[r2SCAN] ZrHg [Pm-3m], no spin: bulk modulus = 117 GPa
[HSE06] Na3PO4 [I-42d, No. 122]: theoretical band gap = 6.44 eV
[r²SCAN+rVV10] EuCN2 [I4/mcm]: density = 6.06 g/cm³, cohesive energy = 5.90 eV/atom, states at Fermi level = 0.20 per eV per atom
[r2SCAN] TiNiB [Pnma, No. 62]: shear modulus = 142 GPa, Young's modulus = 354 GPa
[r²SCAN+U] Li2Mg2V3F12 [P-31m, No. 162]: volume = 11.3 Å³/atom
[PBE] Be5CN2 [I-4m2, No. 119]: formation energy = -0.64 eV/atom
[r2SCAN] FeV2O6 [Pnnm, No. 58]: formation energy = -2.27 eV/atom [experimental value: FeV2O6 (phase not stated): formation enthalpy = -1899 kJ/mol, or -2.187 eV/atom (298 K)]
[r2SCAN] MnFe3Si2 [P-3m1, No. 164]: largest atomic moment = 2.75 μB, magnetisation = 0.56 T, size of the spin polarisation at Fermi level = 74 %, lead of parallel spins over the best other order = 21 meV per magnetic atom
[PBE] YPdGa [Pnma, No. 62]: density = 7.36 g/cm³, energy above competing phases = -62 meV/atom, cohesive energy = 4.41 eV/atom, states at Fermi level = 0.62 per eV per atom
[r²SCAN+rVV10] RbTl2SbF6 [P1]: volume = 19.8 Å³/atom
[r²SCAN+U] BaFe2O4 [P-62m, No. 189]: magnetic moment = 0.00 μB/atom
[HSE06] NaScSe2 [R-3m, No. 166]: volume = 23.0 Å³/atom